Calculations on Y₃Cd₂Ag (space group P4/mmm, #123) with DFT-PBEsol yield a density of states within about 0.2 eV of the Fermi level of 1.002 states/eV per atom, a shear modulus (Hill average) of 28.69 GPa, a Young's modulus (Hill average) of 75.35 GPa, an elastic constant C11 of 91.07 GPa, an elastic constant C12 of 53.96 GPa and an elastic constant C13 of 56.86 GPa. Calculations on C54 TiSi₂ (uniaxial strain ε = -2.4% along [100]) with HSEsol yield a density of states within about 0.2 eV of the Fermi level of 0.287 states/eV per atom, an energy relative to the unstrained cell of 8.354 meV/atom and a uniaxial stress, positive in tension of -8.571 GPa. Calculations on AgPt₅ (space group C2/m, #12) with DFT-PBEsol yield a density of states within about 0.2 eV of the Fermi level of 1.235 states/eV per atom, a shear modulus (Hill average) of 72.10 GPa, a Young's modulus (Hill average) of 197.6 GPa, a Poisson's ratio (Hill average) of 0.370, a longitudinal speed of sound in a polycrystal of 4.214 km/s and a transverse speed of sound in a polycrystal of 1.913 km/s. Calculations on NbCo₅ (space group P6̄2m, #189) with DFT (r2SCAN) yield a density of states within about 0.2 eV of the Fermi level of 0.978 states/eV per atom, a spin polarisation near the Fermi level of -42.05 % and a largest spin moment on one atom of 1.514 μB. Calculations on Nb₄B₂SnAs (space group P6̄m2, #187) with HISS yield a density of states within about 0.2 eV of the Fermi level of 0.298 states/eV per atom. With optB86b-vdW, we obtain for MoWB (space group Cmcm, #63) a density of states within about 0.2 eV of the Fermi level of 0.421 states/eV per atom. With DFT-PBEsol, we obtain for LaZnAl (space group P4/nmm, #129) a density of states within about 0.2 eV of the Fermi level of 0.848 states/eV per atom, a Drude plasma energy (mean over directions) of 3.508 eV, a Drude plasma energy (in the basal plane) of 3.926 eV, a Drude plasma energy (along c) of 2.468 eV, a resistivity times mean free path, ρλ (mean over directions) of 15.73 10⁻¹⁶ Ω m² and a resistivity times mean free path, ρλ (in the basal plane) of 13.13 10⁻¹⁶ Ω m². Calculations on SrPdCuGe₂ (space group I4̄m2, #119) with DFT (r2SCAN) yield a density of states within about 0.2 eV of the Fermi level of 0.452 states/eV per atom. Calculations on MoRu₇ (space group Cmm2, #35) with hybrid DFT (HSE06) yield a density of states within about 0.2 eV of the Fermi level of 0.575 states/eV per atom. With HSEsol, we obtain for Hf₂PdSi₂ (space group Immm, #71) (P = 4.5 GPa) a density of states within about 0.2 eV of the Fermi level of 0.387 states/eV per atom. With WC, we obtain for VPdSb (space group F-43m) (at 2.5 GPa) a density of states within about 0.2 eV of the Fermi level of 1.201 states/eV per atom, a mean Fermi velocity of 1.305 10⁵ m/s, a spin polarisation near the Fermi level of 97.06 % and a largest spin moment on one atom of 1.842 μB. Calculations on AuCoSe2 (space group P63/mmc) with BLYP+U yield a density of states within about 0.2 eV of the Fermi level of 0.089 states/eV per atom. Calculations on ScPt₂Al (space group P6₃/mmc, #194) (at the lattice parameters of ScPt₂Sn) with TM yield a density of states within about 0.2 eV of the Fermi level of 0.651 states/eV per atom. Calculations on YScP₂ (space group R3̄m, #166) with WC yield a density of states within about 0.2 eV of the Fermi level of 0.127 states/eV per atom. Calculations on TiTaGe₂ (space group Pmmm, #47) with BLYP yield a density of states within about 0.2 eV of the Fermi level of 0.583 states/eV per atom and a mean Fermi velocity of 4.855 10⁵ m/s. With SG4, we obtain for ZrTiPd₂Cu₂In₂ (space group P4̄m2, #115) a density of states within about 0.2 eV of the Fermi level of 0.463 states/eV per atom. Calculations on NbRuAl₂ (space group P4/mmm, #123) with DFT-PBEsol yield a density of states within about 0.2 eV of the Fermi level of 0.586 states/eV per atom, a mean Fermi velocity of 4.057 10⁵ m/s, a shear modulus (Hill average) of 98.67 GPa, a Young's modulus (Hill average) of 249.8 GPa, an elastic constant C11 of 315.3 GPa and an elastic constant C12 of 103.6 GPa. Calculations on WRuRhPt (space group Pmmm, #47) with hybrid DFT (HSE06) yield a density of states within about 0.2 eV of the Fermi level of 0.565 states/eV per atom and a mean Fermi velocity of 4.735 10⁵ m/s. Calculations on Ca₂AgIn (space group P4/mmm, #123) with hybrid DFT (HSE06) yield a density of states within about 0.2 eV of the Fermi level of 0.592 states/eV per atom. Calculations on YIr3B2 (space group P6/mmm) with hybrid DFT (HSE06) yield a density of states within about 0.2 eV of the Fermi level of 0.194 states/eV per atom. Calculations on Mg₃Ir₂RhGa₃ (space group P6̄2m, #189) with DFT (r2SCAN) yield a density of states within about 0.2 eV of the Fermi level of 0.352 states/eV per atom. Calculations on AgAuIn4 (space group P4/mmm) with HSEsol+SOC yield a density of states within about 0.2 eV of the Fermi level of 0.318 states/eV per atom. Calculations on NiGaO₃ (space group P6₃/mmc, #194) (-0.5% (112̄0) biaxial strain) with DFT (LDA) yield a density of states within about 0.2 eV of the Fermi level of 0.260 states/eV per atom, a spin polarisation near the Fermi level of 97.26 % and a largest spin moment on one atom of 0.725 μB. Calculations on YCuRh₂C (space group P4/mmm, #123) with DFT-PBEsol yield a density of states within about 0.2 eV of the Fermi level of 0.661 states/eV per atom, a shear modulus (Hill average) of 41.49 GPa, a Young's modulus (Hill average) of 116.0 GPa, an elastic constant C11 of 303.2 GPa, an elastic constant C12 of 162.7 GPa and an elastic constant C13 of 145.1 GPa. With DFT-PBEsol, we obtain for Ba₂IrCu (space group R3m, #160) (P = 1 GPa) a density of states within about 0.2 eV of the Fermi level of 0.419 states/eV per atom and a mean Fermi velocity of 2.822 10⁵ m/s. Calculations on ZrTaC (space group C2/m, #12) with hybrid DFT (HSE06) yield a density of states within about 0.2 eV of the Fermi level of 0.393 states/eV per atom. Calculations on CaLa₂YRu (space group P4/mmm, #123) (at the lattice parameters of SrLa₂YRu) with TM yield a density of states within about 0.2 eV of the Fermi level of 1.083 states/eV per atom. With DFT-PBEsol, we obtain for CaLi2AlS4 (space group I-42m) a density of states within about 0.2 eV of the Fermi level of 0.770 states/eV per atom. Calculations on Ba₂IrNiO₆ (space group Fm3̄m, #225) (+2% (001) biaxial strain) with DFT (LDA) yield a density of states within about 0.2 eV of the Fermi level of 0.629 states/eV per atom, a spin polarisation near the Fermi level of 21.84 % and a largest spin moment on one atom of 1.543 μB. With LDA+SOC, we obtain for PtRhCu₂ (space group Cmmm, #65) a density of states within about 0.2 eV of the Fermi level of 1.365 states/eV per atom. With WC, we obtain for LaZnGa₂ (space group P4/mmm, #123) a density of states within about 0.2 eV of the Fermi level of 0.497 states/eV per atom and a mean Fermi velocity of 5.381 10⁵ m/s. With hybrid DFT (HSE06), we obtain for VMoSi3Ge (space group Cm) a density of states within about 0.2 eV of the Fermi level of 0.282 states/eV per atom.